Computed values

We ran scalar-relativistic r2SCAN on a neutral F atom interacting with a neutral Nb atom in vacuum (lowest electronic state found) and found that its excitation energy from the lowest to the next electron configuration found at 1.3 Å is 0.53 eV, its excitation energy from the lowest to the next electron configuration found at 1.4 Å is 0.21 eV, its excitation energy from the lowest to the next electron configuration found at 1.5 Å is 0.14 eV and its excitation energy from the lowest to the next electron configuration found at 1.6 Å is 0.45 eV.
When Ca incorporated on the Hf sublattice in orthorhombic HfO2 (hafnium oxide) in Pca2_1, No. 29 is calculated with r²SCAN, the calcium Bader net charge at a total defect charge of 0 is 1.56 e and the calcium Bader net charge at a total defect charge of -2 is 1.58 e.